DFT results

- Li$_{3}$AlO$_{3}$ (C222$_{1}$): DFT-r2SCAN bulk elastic modulus 102 GPa
- LaAgOS (P4/nmm): r²SCAN+rVV10 bulk elastic modulus 84 GPa
- Rb$_{2}$Hf$_{6}$Ti$_{9}$C$_{12}$O$_{6}$ (P-31m): DFT-r2SCAN bulk elastic modulus 162 GPa
- Gd3Be4ScAl4O16 (Pm): DFT-r2SCAN bulk elastic modulus 188 GPa
- Lu$_{2}$Sc$_{3}$O$_{7}$ (C2/m): DFT-r2SCAN bulk elastic modulus 191 GPa
- Rb$_{2}$HfO$_{3}$ (Cmcm): DFT-r2SCAN bulk elastic modulus 52 GPa
- NaLiSn2N2 (Pm): r²SCAN+rVV10 bulk elastic modulus 56 GPa
- Zn$_{3}$Ga$_{4}$Al$_{3}$Ge$_{3}$N$_{13}$ (P2$_{1}$): DFT-r2SCAN bulk elastic modulus 195 GPa
- SrScSbS (P4/nmm): DFT-r2SCAN bulk elastic modulus 60 GPa
- Hf$_{3}$TaC$_{4}$ (Cmmm): DFT-r2SCAN bulk elastic modulus 270 GPa
- MgBeS$_{2}$ (I-42d): DFT-r2SCAN bulk elastic modulus 76 GPa
- Dy$_{2}$O$_{2}$Se (P-3m1): DFT-r2SCAN bulk elastic modulus 123 GPa
- Ba$_{2}$ZnSe$_{3}$ (Pnma): r²SCAN+rVV10 bulk elastic modulus 42 GPa
- Si$_{3}$B$_{2}$N$_{6}$ (I-43m): DFT-r2SCAN bulk elastic modulus 166 GPa
- Zr$_{3}$Ru$_{4}$Bi (P4/mmm): r²SCAN+rVV10 bulk elastic modulus 178 GPa
- Pt$_{3}$Ga$_{2}$Si$_{4}$ (C2/m): DFT-r2SCAN bulk elastic modulus 160 GPa